First-principles data

Q: What does r²SCAN+U give for AgAuV2O6 (C2/c)?
A: The computed smallest valence-to-conduction band separation at the same k-point is 2.06 eV.

Q: What does HSE06 hybrid DFT give for Mg<sub>9</sub>In<sub>2</sub>O<sub>12</sub> (P-3m1, #164)?
A: The computed smallest valence-to-conduction band separation at the same k-point is 4.46 eV.